crystal; method; remark; reaction energy (each species adsorbed separately) [eV]
loss of one H atom from adsorbed CH2NH to the Ru(0001) surface, leaving CH2N* and H*; optB88-vdW//rev-vdW-DF2; not checked against measurements; -0.59
loss of one H atom from adsorbed CH3CH2CH2 to the Mo(110) surface, leaving CH3CH2CH* and H*; r2SCAN+rVV10//rev-vdW-DF2; not checked against measurements; -0.37